Calculated properties

compound, system, functional, remark, result
polar orthorhombic (Pca21) HfO2 with Sc on 9.38% of the cation sites and V on 9.38% of the cation sites, "no applied stress, one quasirandom Hf26Sc3V3O64 supercell, lowest-energy route found for polarity inversion of 32 f.u., path unconstrained", HSE06 on r2SCAN+rVV10 geometries, -, calculated E_gap (at the transition state) 3.70 eV
"Y-P co-doped m-HfO2 (P21/c), 6.25 cat% Y and 6.25 cat% P", "fully relaxed Hf28Y2P2O64 supercell, one special quasi-random structure", HSE06, not checked against measurements, calculated E_gap (counting any defect levels) 5.58 eV
polar orthorhombic (Pca21) HfO2 with La on 6.25% of the cation sites and P on 6.25% of the cation sites, "fully relaxed Hf28La2P2O64 supercell, one special quasi-random structure", HSE06 on r2SCAN+rVV10 geometries, not checked against measurements; the polar phase is strongly distorted, calculated E_gap (counting any defect levels) 5.86 eV
polar orthorhombic (Pca21) Hf0.5Zr0.5O2 with Ba on 6.25% of the cation sites and W on 6.25% of the cation sites, "fully relaxed Hf14Zr14Ba2W2O64 supercell, one special quasi-random structure", r2SCAN+rVV10, not checked against measurements, calculated E_gap (counting any defect levels) 2.84 eV
polar o-ZrO2 co-doped with cation-site La (6.25%) and anion-site Cl (3.12%), "fully relaxed Zr30La2O62Cl2 supercell, one special quasi-random structure", HSE06 on r2SCAN+rVV10 geometries, not checked against measurements, calculated E_gap (counting any defect levels) 5.30 eV
zinc blende Zn0.67Mg0.33O with In on 8.33% of the cation sites and compensating vacancies on 4.17% of the cation sites, "stress-free, one quasi-random Zn26Mg16In4O48 cell", r2SCAN+rVV10, the same calculation in HSE06 missed its lab check, calculated E_gap (counting any defect levels) 1.32 eV
"ZrSSe/ZrSe2 heterobilayer (top/bottom) in AbC/AcB stacking, upper layer S-Zr-Se bottom to top", "site order bottom to top, uppercase = anion, coherently strained layers", LDA, "not checked against measurements; rough, as the gap is nearly or fully closed", calculated E_gap 0.13 eV
"orthorhombic antipolar Hf0.5Zr0.5O2 (space group No. 61, Pbca) containing terbium on 12.5% of its cation sites and charge-balancing oxygen vacancies on 3.12% of its O sites", "fully relaxed Hf14Zr14Tb4O62 supercell, one special quasi-random structure", HSE06 on r2SCAN+rVV10 geometries, not checked against measurements; 4f levels left out, calculated E_gap (counting any defect levels) 5.30 eV
antipolar orthorhombic (Pbca) ZrO2 with Eu on 6.25% of the cation sites and compensating vacancies on 1.56% of the O sites, "stress-free, one quasi-random Zr30Eu2O63 cell", LDA, not checked against measurements; 4f levels left out, calculated E_gap (counting any defect levels) 3.39 eV
monoclinic (P21/c) HfO2 with Se on 3.12% of the anion sites, "stress-free, Hf32O62Se2 cell", HSE06 on r2SCAN+rVV10 geometries, not checked against measurements, calculated E_gap (counting any defect levels) 4.12 eV
layered hexagonal (held flat) ZnO with In on 12.5% of the cation sites and compensating vacancies on 6.25% of the cation sites, "stress-free, one quasi-random Zn39In6O48 cell", LDA, the same calculation in HSE06 missed its lab check, calculated E_gap (counting any defect levels) 0.85 eV
P21/c monoclinic ZrO2 with cation-site La (6.25%) and anion-site F (3.12%), "fully relaxed Zr30La2O62F2 supercell, one special quasi-random structure", HSE06 on r2SCAN+rVV10 geometries, not checked against measurements, calculated E_gap (counting any defect levels) 5.30 eV
"PtSSe(Se-Pt-S)/PtSe2 in AbC AbC stacking, PtSSe on top and its atoms listed from the bottom", "site order bottom to top, uppercase = anion, coherently strained layers", HSE06 on r2SCAN+rVV10 geometries, not checked against measurements, calculated E_gap 1.36 eV
wurtzite Al0.75Sc0.25N with As on 2.08% of the anion sites, "stress-free, one quasi-random Al36Sc12N47As cell, uniform polarization reversal through the layered hexagonal structure", HSE06 on r2SCAN+rVV10 geometries, -, calculated E_gap (at the transition state) 2.58 eV
"Ca-Ta co-doped m-Hf0.5Zr0.5O2 (P21/c), 6.25 cat% Ca and 12.5 cat% Ta", "fully relaxed Hf13Zr13Ta4Ca2O64 supercell, one special quasi-random structure", HSE06 on r2SCAN+rVV10 geometries, not checked against measurements, calculated E_gap (counting any defect levels) 5.16 eV
"HfO2:Ba (Pca2₁, 6.25% cation-site substitution, 3.12% of O sites vacant for charge balance)", "(001) film, 0% biaxial strain, Hf30Ba2O62 SQS cell, homogeneous polarization switching via Pbcm with O crossing the cation planes", HSE06 on r2SCAN+rVV10 geometries, -, calculated E_gap (at the transition state) 5.11 eV